DFT results

At the r2SCAN meta-GGA level, a complex of a hydrogen interstitial and an oxygen monovacancy (H_i–V_O) in quartz (SiO2) in P3221, trigonal (N↑ − N↓ equivalent to 0 μB at q = +3 and 1 μB at q = +2) (remark: one charge is never the lowest (negative U); the pair isn't bound at some charges; an unsure charge correction) shows a total mass-weighted distortion ΔQ (+3/+2) of 5.00 amu^½ Å and a largest atomic displacement between the +3 and +2 charge states of 0.58 Å.
At the HSE06 hybrid DFT level, a complex of a silicon monovacancy and a magnesium-on-silicon substitution (V_Si–Mg_Si) in 4H-SiC in P63mc, hexagonal (both on k sites of Si, spin moment 0 μB in charge state 0 and 1 μB in charge state -1, metastable in charge state -1) (remark: the same atoms are lower as another defect; the spin is unsure; may be a broken-symmetry spin state) shows a total mass-weighted distortion ΔQ (0/-1) of 0.89 amu^½ Å and a largest atomic displacement between the 0 and -1 charge states of 0.11 Å.